First-principles data

crystal, symmetry, method, B0 [GPa]
C22H30N2O12, P-1, r2SCAN+rVV10, 20
Ni-Cu-Al compound Ni5Cu2Al, "I4/mmm, #139", r2SCAN, 195
calcium copper nitride (Ca6Cu3N5), "P42mc, #105", r2SCAN, 80
La2Mg2Sb2N, I4/mmm, r2SCAN, 63
K2Co3V2O8(OH)2, C2/m, r2SCAN+U, 70
platinum gallium silicide (Pt4GaSi), "P4/mmm, #123", r2SCAN, 212
V-Rh-Ir compound V2RhIr, "Amm2, #38", r2SCAN, 252
scandium nickel silicide (Sc3Ni2Si4), "Pnma, #62", r2SCAN, 129
nickel gallium sulfide (Ni5GaS), "P4/mmm, #123", r2SCAN, 194
Y8CuGa2, C2/m, r2SCAN, 51
ytterbium cobalt carbide (YbCoC2), "Amm2, #38", r2SCAN, 154
strontium phosphide (Sr3P4), "Fdd2, #43", r2SCAN+rVV10, 48
HNa4O5V, "Pnma, #62", r2SCAN, 51
C26H32F2S2, "P-1, #2", r2SCAN+rVV10, 12
SrMg2AgAu4, R-3m, r2SCAN, 62
Sc-V-Ru compound Sc3VRu4, "R-3m, #166", r2SCAN, 178